[ωB97M-V//ωB97X-D3(BJ)] gas-phase ligand metathesis V(N(CH3)2)4 + AlH3 → VH(N(CH3)2)3 + AlH2(N(CH3)2) (remark: not checked against measurements): ΔrH(298 K) = -4.8 kJ/mol, ΔrG(100 °C, 1 bar) = -18.3 kJ/mol, ΔrG(200 °C, 1 bar) = -22.7 kJ/mol, ΔrG(300 °C, 1 bar) = -27.2 kJ/mol, ΔrG(400 °C, 1 bar) = -31.8 kJ/mol
[PBE0-D3(BJ)//ωB97X-D3(BJ)] the gas-phase insertion IrH(CO)4 + SiCl2 → Ir(SiHCl2)(CO)4 (remark: the same calculation in ωB97M-V missed its lab check on transition metals' reaction enthalpies): ΔrH(298 K) = -195.9 kJ/mol
[CCSD(T)//ωB97X-D3(BJ)] the gas-phase protolysis SiHF2N(CH3)2 + HF → SiF3N(CH3)2 + H2: ΔrH(298 K) = -143.5 kJ/mol
[PW6B95-D3(BJ)//ωB97X-D3(BJ)] gas-phase protolysis MoH2(EtCp)2 + HI → MoH2(EtCp)I + EtCpH, EtCpH: 1-ethylcyclopentadiene (remark: the same calculation in ωB97M-V missed its lab check on transition metals' reaction enthalpies): ΔrH(298 K) = 130.2 kJ/mol
[r2SCAN-D4//ωB97X-D3(BJ)] gas-phase oxidative addition MoHCp(CO)2 + SiH2Cl2 → MoH2(SiHCl2)Cp(CO)2 (remark: the same calculation in ωB97M-V missed its lab check on transition metals' reaction enthalpies; the bond is only partly broken in the product): ΔrH(298 K) = -166.6 kJ/mol
[PW6B95-D3(BJ)//ωB97X-D3(BJ)] formation of MoH(SH)(CO)5 from Mo(CO)5 and H2S by gas-phase oxidative addition (remark: the same calculation in ωB97M-V missed its lab check on transition metals' reaction enthalpies; the path may end in a higher isomer of the product): ΔrH(298 K) = -31.1 kJ/mol
[CCSD(T)//ωB97X-D3(BJ)] the gas-phase ligand exchange HfH(CH3O)3 + SiH4 → HfH2(CH3O)2 + SiH3OCH3 (remark: not checked against measurements): ΔrH(298 K) = 105.7 kJ/mol
[PBE0-D3(BJ)//ωB97X-D3(BJ)] gas-phase formation of Ir(C2H5)Cl2 and Al(C2H5)2Cl from IrCl3 and Al(C2H5)3 via ligand exchange (remark: not checked against measurements; a species has a lower, rearranged form; strong spin-orbit coupling is left out): ΔrH(298 K) = -187.0 kJ/mol
[PW6B95-D3(BJ)//ωB97X-D3(BJ)] the gas-phase oxidative addition Rh(MeCp) + Cl2 → Rh(MeCp)Cl2 (remark: the same calculation in ωB97M-V missed its lab check on transition metals' reaction enthalpies): ΔrH(298 K) = -442.3 kJ/mol
[PBE0-D3(BJ)//ωB97X-D3(BJ)] gas-phase protolysis Rh(CH2CHCHCH2)Cp + CH3C(O)OH → Rh(CH2CHCHCH2)(CH3C(O)O) + CpH (remark: the same calculation in ωB97M-V missed its lab check on transition metals' reaction enthalpies): ΔrH(298 K) = 101.9 kJ/mol
[CCSD(T)//ωB97X-D3(BJ)] gas-phase formation of WCl4I2 and HCl from WCl5I and HI by protonolysis (remark: the same calculation in ωB97M-V missed its lab check on transition metals' reaction enthalpies): ΔrH(298 K) = -1.2 kJ/mol
[CCSD(T)//ωB97X-D3(BJ)] formation of CuH(CH3O)I from CuI and CH3OH by gas-phase oxidative addition (remark: the same calculation in ωB97M-V missed its lab check on transition metals' reaction enthalpies; a large T1 diagnostic; a species has a lower, rearranged form; a species is a high-lying triplet, not what would really form): ΔrH(298 K) = 246.2 kJ/mol
[CCSD(T)//ωB97X-D3(BJ)] gas-phase formation of ScBr2I and SiH2BrI from ScBr3 and SiH2I2 via ligand exchange (remark: not checked against measurements): ΔrH(298 K) = 2.6 kJ/mol
[r2SCAN-D4//ωB97X-D3(BJ)] gas-phase formation of Ti(CH3S)I3 and HI from TiI4 and CH3SH by protonolysis (remark: the same calculation in ωB97M-V missed its lab check on transition metals' reaction enthalpies): ΔrH(298 K) = 35.4 kJ/mol
[r2SCAN-D4//ωB97X-D3(BJ)] the gas-phase addition CrO2Cl2 + N2H4 → CrO(NH2NH)(OH)Cl2 (remark: not checked against measurements; spin-contaminated; hybrids probably favor this open-shell state too much): ΔrH(298 K) = -92.3 kJ/mol
[PBE0-D3(BJ)//ωB97X-D3(BJ)] gas-phase protolysis Ta((CH3)3CN)(N(CH3)2)3 + HCOOH → Ta((CH3)3CN)(N(CH3)2)2(HCOO) + HN(CH3)2 (remark: the same calculation in ωB97M-V missed its lab check on transition metals' reaction enthalpies): ΔrH(298 K) = -76.0 kJ/mol